First-principles data

| Crystal | Symmetry | System | Method | Remark | Result |
|---|---|---|---|---|---|
| Ge | - | defect pair of S at a substitutional site and As at a substitutional site (S_Ge–As_Ge) | r2SCAN | at or just beyond a band edge in HSE06 | transition level above valence band (+1/-1) 0.60 eV |
| Ag2CuAsS4 | I-4 | (101) surface, ending in half a plane of Ag over S and Cu, from the bulk band edges | r2SCAN | - | electron affinity 4.7 eV |